Simulation summary

Task: estimate the r2SCAN meta-GGA result for diffusion of the pair of substitutional Mn and a vacancy on Ni sites along the Σ5 (310)[001] symmetric tilt grain boundary in CsCl-type NiAl (remark: not checked against measurements).
Answer: E_segr vs the same defect in bulk NiAl (<0 = bound) -1.15 eV